Simulation summary

We ran r2SCAN meta-GGA on BaPd2P2 (P4/mmm) and found that its imaginary part of the interband dielectric function at 3 eV is 6.6 and its imaginary part of the interband dielectric function at 5 eV is 4.9.

We ran r2SCAN meta-GGA on Er3Ag3Ga8 (Immm) and found that its bulk modulus K is 92 GPa.

When orthorhombic Sc₂Cu₃ (Fdd2) is calculated with r2SCAN meta-GGA, the L* (CIELAB colour) is 81, the CIE a* is 3, the CIELAB b* (+ yellow, − blue) is 17 and the CIELAB chroma C* is 17.

We ran r2SCAN+rVV10 on tetragonal Ag₂CuSbTe₄ (I4̄2m) and found that its L* (CIELAB colour) is 64, its CIE a* is -5, its CIELAB b* (+ yellow, − blue) is 0.00 and its CIELAB chroma C* is 6.

When rhombohedral Ac₆MoO₁₂ (R3̄) is calculated with r2SCAN meta-GGA, the m_h* (ab plane) is 5.0 m₀ and the hole mass parallel to the c-axis is 9.1 m₀.

We ran r2SCAN meta-GGA on orthorhombic Ca₂LaNi (Cmcm) and found that its La magnetic moment is 0.05 μ_B.

We ran r2SCAN meta-GGA on monoclinic Ca₂MgPt₂ (C2/c) and found that its Mg–Pt nearest-neighbor distance is 2.63 Å and its Ca–Pt nearest-neighbor distance is 3.04 Å.

We ran r2SCAN meta-GGA on Hf3Cu2Ge3 (Cmcm) and found that its DOS at E_F with SOC is 0.44 per eV per atom.

When hexagonal TaRu₃ (P6₃/mmc) is calculated with r2SCAN meta-GGA, the cell volume per atom is 14.5 Å³ per atom.

When monoclinic CsTl₂PuCl₆ (P2₁/c) is calculated with r2SCAN+U, the V_zz(Cs) is -7.08 ×10²¹ V/m², the η_Q(Cs) is 0.41, the magnitude of the Cs quadrupole coupling constant is 0.587 MHz, the highest NQR transition frequency for Cs is 0.124 MHz, the V_zz(Tl) is 3.13 ×10²¹ V/m² and the η_Q(Tl) is 0.21.

We ran r2SCAN+rVV10 on trigonal NaCuSnCl₆ (P3̄1c) and found that its average Bader volume of Na is 9.3 Å^3, its average Bader volume of Cu is 11.9 Å^3, its average Bader volume of Sn is 12.7 Å^3 and its average Bader volume of Cl is 29.4 Å^3.

When trigonal LaAgAu₂Al₂ (P3̄m1) is calculated with r2SCAN meta-GGA, the imaginary part of the interband dielectric function at 3 eV is 11 and the imaginary part of the interband dielectric function at 5 eV is 7.3.

When olivine-type NaLuSiO₄ is calculated with r2SCAN meta-GGA, the energy separation ΔE to the next valence band is 0.00 eV.

When FeRu3O6 (Cmmm) is calculated with r2SCAN+U, the Fe magnetic moment is 3.47 μ_B.

We ran r2SCAN meta-GGA on tetragonal La₂RuIr₃Ge₄ (P4̄m2) and found that its electronic DOS at the Fermi energy is 0.48 per eV per atom.

When monoclinic LiVO(CO₃) (P2₁/c) is calculated with r2SCAN+U, the number of electrons in occupied 3d states per V atom is 3.1, the occupied V 3d band center relative to the valence band maximum is -2.19 eV, the number of electrons in occupied 2p states per C atom is 1.4, the occupied C 2p band center relative to the valence band maximum is -7.90 eV, the number of electrons in occupied 2p states per O atom is 4.9 and the occupied O 2p band center relative to the valence band maximum is -4.76 eV.